Simulation summary

DFT-r2SCAN predicts that substitutional vanadium on the tantalum site in TaTi$_{2}$Si$_{6}$ (#21) (substituted fraction x = 1/4) has a substitutional energy of 0.2 eV.
rev-vdW-DF2 predicts that substitutional indium on the magnesium site in Pd$_{6}$TaMg (#123) (substituted fraction x = 1/4) has an electronic density of states near the Fermi level (within about 0.4 eV) of 0.457 states/eV per atom.
DFT-r2SCAN gives substitutional zirconium on the barium site in TaLaBa$_{2}$O$_{6}$ (#148) (substituted fraction x = 1/8) a substitutional energy of 3.3 eV.
B3PW91 gives a neutral Mg vacancy (site 2 of 2) in Mg3Ga2Si3N8 (P-4) (32-atom cell) (remark: doubtful) a theoretical largest energy gap near the Fermi level of 1.796 eV.
DFT-HSE06 predicts that the (100) surface of stannite Cu2HgGeTe4 (I-42m) (15.3 Å film) has a theoretical bandgap energy of 0.3 eV.
OFR2 gives a neutral strontium vacancy in Ga$_{2}$Pt$_{2}$YSr (#12) (supercell size: 24 atoms, reference: pure elements) (remark: doubtful: it includes the strain energy of another functional's geometry) a formation energy of 3.5 eV.
DFT-r2SCAN predicts that IrPt (R-3m) has a unit-cell parameter a of 2.758 Å, a c-axis length of 27.00 Å, a D$_{calc}$ of 21.70 g/cm³, an avg. NN distance r$_{NN}$ of 2.708 Å and a min. internuclear distance of 2.659 Å.
DFT (LDA) gives Ge substituting for Ta in Li7TaO6 (R3) (1 in 4) a cell spin magnetic moment of 1 μB and a maximum site-projected spin moment of 0.160 μB.
DFT-r2SCAN predicts that a neutral interstitial copper atom in BiAgCa (#36) (supercell size: 24 atoms, reference: pure elements) has a formation energy of 1.6 eV.
PET-MAD-S 1.6 (machine-learned potential) gives Ru$_{4}$TaTi$_{3}$(110) surface (#123) (6.5 Å thick film) a surface energy σ of 2.7 J/m².
DFT-PBEsol gives substitutional tellurium on the phosphorus site in Pd$_{4}$LaP$_{2}$ (#136) (substituted fraction x = 1/8) an electronic density of states near the Fermi level (within about 0.4 eV) of 0.619 states/eV per atom.
MS1 gives the (10-10) surface of RuAl6Si2 (P-62m) (11.7 Å film) (remark: doubtful: it includes the strain energy of another functional's geometry) a surface energy σ of 0.8 J/m².